Simulation summary

Within DD-r2SCAN, Te on O's site in α-Al2O3 (R-3c) (net spin 1 μB at charge -1 and 0 μB at charge -2) (remark: one charge is never the lowest (negative U); such barriers missed their lab check, and real ones can be far lower) is found to have a classical electron capture barrier at charge -1 from the configuration coordinate diagram of 0.07 eV and an Eb (Marcus), electron capture, q = -1 of 0.07 eV.